Simulation summary

gaseous bis(hexafluoroacetylacetonato)palladium (Pd(hfac)2), Pd atom (bonded to 4 O), free gas-phase molecule; RPBE ΔSCF on r2SCAN+rVV10 geometries (remark: its lab check passed, but lacked some of these elements; functionals disagree widely; less sure for a transition metal in a compound); core-level Pd 3d5/2 binding-energy shift (relative to Pd bonded to 8 C in gaseous PdCp(allyl)) 1.51 eV